{"compound": "a-SiO₂ with CH₃ bonded to surface Si at 4.1 groups/nm²", "system": "C atom (in C7H6O; bonded to H and 2 C; one of 5 alike) of reacted benzaldehyde (turned into C8H9O (with CH3 from the slab, on Si)), adsorbed at an areal density of 0.69/nm²", "method": "PBEsol ΔSCF on r²SCAN+rVV10 geometries", "remark": "not checked against measurements; one small patch, and a learned potential made the glass; other products may be lower", "core-level C 1s binding-energy shift (relative to C bonded to H and 2 C in gaseous benzaldehyde, 1.39 and 1.39 Å from its heavy neighbours) [eV]": -1.66}
{"compound": "O(2×1)/Mo(110) with threefold-hollow adsorption at θ_O = 0.5", "system": "C atom (in C3H7Cl2Si; bonded to 2 H and 2 C) of reacted Si(nPr)Cl3 (split into C3H7Cl2Si (on O) and Cl (on Mo)), adsorbed at an areal density of 0.89/nm²", "method": "PBEsol ΔSCF on r²SCAN+rVV10 geometries", "remark": "not checked against measurements; other products may be lower", "core-level C 1s binding-energy shift (relative to C bonded to 2 H and 2 C in gaseous Si(nPr)Cl3, after adding the adsorbate-free surface's work function) [eV]": -1.29}
{"compound": "a-Al₂O₃ with OH coverage of 7.2 nm⁻²", "system": "C atom (in C3H7Cl2Si; bonded to 2 H and 2 C) of reacted Si(nPr)Cl3 (split into C3H7Cl2Si (on O) and Cl (with no bond to the surface)), adsorbed at an areal density of 0.90/nm²", "method": "HSE06 ΔSCF on r²SCAN+rVV10 geometries", "remark": "not checked against measurements; one small patch, and a learned potential made the glass; the surface is metastable, as it has a lower form; other products may be lower", "core-level C 1s binding-energy shift (relative to C bonded to 2 H and 2 C in gaseous Si(nPr)Cl3) [eV]": -0.95}
{"compound": "bare NiSi(010), in the setting Pnma, whose b is the shortest axis", "system": "C atom (bonded to 2 C and O, and to Si of the surface) of intact adsorbed acetylacetone (enol), coverage 0.89 per nm²", "method": "PBEsol ΔSCF on r²SCAN+rVV10 geometries", "remark": "not checked against measurements; the thin slab distorts; the surface is metastable, as it has a lower form", "core-level C 1s binding-energy shift (relative to C bonded to O and 2 C in gaseous Hacac, 1.25, 1.43 and 1.50 Å from its heavy neighbours, after adding the adsorbate-free surface's work function) [eV]": -1.95}
{"compound": "hydroxylated monoclinic ZrO₂(-111) surface (4.5 bridging OH/nm²)", "system": "C atom (in C2H3O2; bonded to 3 H and C) of reacted acetic acid (split into C2H3O2 (on Zr) and H (on O)), adsorbed at an areal density of 0.75/nm²", "method": "HSE06 ΔSCF on r²SCAN+rVV10 geometries", "remark": "not checked against measurements; other products may be lower", "core-level C 1s binding-energy shift (relative to C bonded to 3 H and C in gaseous AcOH) [eV]": -1.47}
{"compound": "distorted, bare (100) slab of cubic TaN", "system": "C atom (in C3H9Si; bonded to 3 H and Si; C-Si 1.92 Å) of reacted SiMe3Cl (split into C3H9Si (on Ta) and Cl (on Ta)), adsorbed at an areal density of 0.65/nm²", "method": "RPBE ΔSCF on r²SCAN+rVV10 geometries", "remark": "not checked against measurements; the thin slab distorts; the surface is metastable, as it has a lower form; the slab is probably too thin, so it may be 0.4 eV off; other products may be lower", "core-level C 1s binding-energy shift (relative to C bonded to 3 H and Si in gaseous SiMe3Cl, after adding the adsorbate-free surface's work function) [eV]": -2.59}
{"compound": "bare Rh(111)", "system": "C atom (in C4MoO4; bonded to O and Mo; one of 2 alike) of reacted Mo(CO)6 (split into C4MoO4 (on Rh) and 2 × CO (on Rh)), coverage 1.01 per nm²", "method": "PBEsol ΔSCF on r²SCAN+rVV10 geometries", "remark": "not checked against measurements; other products may be lower", "core-level C 1s binding-energy shift (relative to C bonded to O and Mo in gaseous hexacarbonylmolybdenum, after adding the adsorbate-free surface's work function) [eV]": -2.95}
{"compound": "clean (110)-oriented RuAl surface", "system": "C atom (bonded to 2 H, C and Al, and to Ru of the surface; C-C 1.53 Å, C-Al 2.20 Å, C-surface Ru 2.32 Å) of intact adsorbed AlEt3, adsorbed at an areal density of 1.00/nm²", "method": "RPBE ΔSCF on r²SCAN+rVV10 geometries", "remark": "not checked against measurements", "core-level C 1s binding-energy shift (relative to C bonded to 2 H, C and Al in gaseous AlEt3, after adding the adsorbate-free surface's work function) [eV]": -0.64}
{"compound": "clean Ru(0001) surface", "system": "C atom (in C4H4S; bonded to H and C, and to 3 Ru of the surface) of reacted thiophene (rearranged), adsorbed at an areal density of 0.99/nm²", "method": "RPBE ΔSCF on r²SCAN+rVV10 geometries", "remark": "not checked against measurements; other products may be lower", "core-level C 1s binding-energy shift (relative to C bonded to H, C and S in gaseous thiophene, after adding the adsorbate-free surface's work function) [eV]": -1.58}
{"compound": "hydroxyl-covered monoclinic HfO₂(-111) with OH densities of 2.3 nm⁻² (terminal) and 2.3 nm⁻² (bridging)", "system": "C atom (bonded to 2 O and C, and to O of the surface) of intact adsorbed CF3COOH, adsorbed at an areal density of 0.76/nm²", "method": "PBEsol ΔSCF on r²SCAN+rVV10 geometries", "remark": "not checked against measurements; at best metastable, as a reacted form is lower; a bond of the surface opens", "core-level C 1s binding-energy shift (relative to C bonded to 2 O and C in gaseous CF3COOH) [eV]": -1.87}
{"compound": "bare amorphous InGaZnO4", "system": "C atom (bonded to 3 H and C; C-C 1.53 Å; 0.6 Å above the adsorbate-free surface's top heavy atom) of intact adsorbed GaEt3, coverage 0.86 per nm²", "method": "r²SCAN ΔSCF on r²SCAN+rVV10 geometries", "remark": "not checked against measurements; one small patch, and a learned potential made the glass; partly dissociated, with a bond stretched by over 18%; at best metastable, as a reacted form is lower", "core-level C 1s binding-energy shift (relative to C bonded to 3 H and C in gaseous GaEt3) [eV]": -0.31, "initial-state part of the C 1s shift (relative to C bonded to 3 H and C in gaseous GaEt3) [eV]": 0.88, "final-state (screening) part of the C 1s shift (relative to C bonded to 3 H and C in gaseous GaEt3) [eV]": -1.19}
{"compound": "4H-CSi", "system": "Nb_Si defect, 4H polytype, charge +1, on the Si site with 4 C at 1.88 to 1.89 Å, atom: C with 3 Si at 1.88 to 1.89 Å and 1 Nb at 2.02 Å, 2.0 Å from the defect", "method": "HSE06 ΔSCF on r²SCAN geometries", "remark": "such values missed their lab check", "core-level C 1s binding-energy shift (relative to the same site in the perfect crystal) [eV]": 0.30, "core-level C 1s binding-energy shift (relative to the mean over C's sites in the perfect crystal) [eV]": 0.28}
{"compound": "adsorbate-free Si(100) with buckled Si-Si dimers in a p(2×2) arrangement", "system": "C atom (bonded to O, and to Si of the surface) of intact adsorbed CO, adsorbed at an areal density of 0.85/nm²", "method": "PBEsol ΔSCF on r²SCAN+rVV10 geometries", "remark": "not checked against measurements; less sure, as electrons probably drifted into a level that the hole pulls down", "core-level C 1s binding-energy shift (relative to C bonded to O in gaseous CO) [eV]": -4.74}
{"compound": "a-Si₃N₄ with 4.3 NH₂ sites and 4.3 NH sites per nm² of surface", "system": "C atom (in C4F5; bonded to 2 C and F; C-C 1.35 to 1.43 Å, C-F 1.36 Å) of reacted hexafluorobutadiene (split into C4F5 (on N) and F (on Si)), adsorbed at an areal density of 0.86/nm²", "method": "HSE06 ΔSCF on r²SCAN+rVV10 geometries", "remark": "not checked against measurements; one small patch, and a learned potential made the glass; the surface is metastable, as it has a lower form; other products may be lower", "core-level C 1s binding-energy shift (relative to C bonded to 2 C and F in gaseous C4F6) [eV]": -3.69}
{"compound": "clean Ir(111) surface", "system": "C atom (bonded to H and 2 C, and to Ir of the surface; one of 2 alike) of intact adsorbed pyrrole, adsorbed at an areal density of 0.98/nm²", "method": "RPBE ΔSCF on r²SCAN+rVV10 geometries", "remark": "not checked against measurements", "core-level C 1s binding-energy shift (relative to C bonded to H and 2 C in gaseous pyrrole, after adding the adsorbate-free surface's work function) [eV]": 0.11}
{"compound": "SiO₂/4H-SiC(11-20)", "system": "C atom (bonded to 1 C at 1.31 Å and 2 Si at 1.83 to 1.84 Å; bonded to the added C; 6.4 Å into the 4H-SiC from the interface) at interstitial C (charge +1; spin moment 1 μB; 7.3 Å into the 4H-SiC from the interface) in a stack", "method": "r²SCAN ΔSCF on HSE06 geometries", "remark": "atoms' shifts narrowly missed their lab check; one small model of the interface; the mean of any spin-split line", "core-level C 1s binding-energy shift (relative to the same atom without the defect) [eV]": 0.82}
{"compound": "2H-MoS₂", "system": "F_S-C_S complex, 2H polytype, at the measured lattice, charge -1, atom: C with 3 Mo at 1.94 to 1.99 Å and 1 F at 2.51 Å, part of the defect", "method": "HSE06 ΔSCF on r²SCAN geometries", "remark": "such values missed their lab check", "core-level C 1s binding-energy shift (relative to C on S's site at charge -2) [eV]": 0.84}
{"compound": "clean (100)-oriented TiN surface", "system": "C atom (bonded to 3 H and S) of intact adsorbed MeSH, adsorbed at an areal density of 0.86/nm²", "method": "RPBE ΔSCF on r²SCAN+rVV10 geometries", "remark": "not checked against measurements", "core-level C 1s binding-energy shift (relative to C bonded to 3 H and S in gaseous MeSH, after adding the adsorbate-free surface's work function) [eV]": -2.64}
{"compound": "clean Co(0001) surface", "system": "C atom (in C2H6Si; bonded to 3 H and Si; one of 2 alike) of reacted SiMe3Cl (split into C2H6Si (on Co), CH3 (on Co) and Cl (on Co)), adsorbed at an areal density of 1.19/nm²", "method": "r²SCAN ΔSCF on r²SCAN+rVV10 geometries", "remark": "not checked against measurements; other products may be lower", "core-level C 1s binding-energy shift (relative to C bonded to 3 H and Si in gaseous SiMe3Cl, after adding the adsorbate-free surface's work function) [eV]": -1.40, "initial-state part of the C 1s shift (relative to C bonded to 3 H and Si in gaseous SiMe3Cl, after adding the adsorbate-free surface's work function) [eV]": 0.89, "final-state (screening) part of the C 1s shift (relative to C bonded to 3 H and Si in gaseous SiMe3Cl, after adding the adsorbate-free surface's work function) [eV]": -2.29}
{"compound": "clean C54 TiSi₂(001) surface", "system": "C atom (bonded to 3 H and Si; one of 4 alike) of intact adsorbed SiMe3(NHSiMe3), adsorbed at an areal density of 0.64/nm²", "method": "RPBE ΔSCF on r²SCAN+rVV10 geometries", "remark": "not checked against measurements; the thin slab distorts; the surface is metastable, as it has a lower form; a bond of the surface opens; the hole is probably overscreened in this small cell", "core-level C 1s binding-energy shift (relative to C bonded to 3 H and Si in gaseous SiMe3(NHSiMe3), after adding the adsorbate-free surface's work function) [eV]": -0.84}
{"compound": "diamond-cubic Ge", "space_group": "Fd-3m", "system": "As on Ge's site next to C on Ge's site, at the measured lattice, charge -1, atom: C with 3 Ge at 1.95 to 1.96 Å, part of the defect", "method": "HSE06 ΔSCF on r²SCAN geometries", "remark": "such values missed their lab check; one k-point can split like atoms by about 0.3 eV; less sure, as charge may have moved towards the hole", "core-level C 1s binding-energy shift (relative to C on Ge's site at charge 0) [eV]": -1.98}
{"compound": "adsorbate-free hexagonal La₂O₃(0001)", "system": "C atom (in CH3O; bonded to 3 H and O, and to La of the surface) of reacted MeOH (split into CH3O (on La) and H (on La and O)), adsorbed at an areal density of 0.83/nm²", "method": "r²SCAN ΔSCF on r²SCAN+rVV10 geometries", "remark": "not checked against measurements; other products may be lower; a little less sure, as it converged slowly", "core-level C 1s binding-energy shift (relative to C bonded to 3 H and O in gaseous MeOH) [eV]": -1.72, "final-state (screening) part of the C 1s shift (relative to C bonded to 3 H and O in gaseous MeOH) [eV]": -1.75}
{"compound": "clean Al(111) surface", "system": "C atom (bonded to 3 H and O) of intact adsorbed MeOH, adsorbed at an areal density of 0.91/nm²", "method": "PBEsol ΔSCF on r²SCAN+rVV10 geometries", "remark": "not checked against measurements", "core-level C 1s binding-energy shift (relative to C bonded to 3 H and O in gaseous MeOH, after adding the adsorbate-free surface's work function) [eV]": -1.36}
{"compound": "bare CoSi2(111), ending in a Si-Co-Si trilayer", "system": "C atom (bonded to 2 O and C) of intact adsorbed acetic acid, coverage 0.91 per nm²", "method": "RPBE ΔSCF on r²SCAN+rVV10 geometries", "remark": "not checked against measurements; at best metastable, as a reacted form is lower", "core-level C 1s binding-energy shift (relative to C bonded to 2 O and C in gaseous AcOH, after adding the adsorbate-free surface's work function) [eV]": -2.44}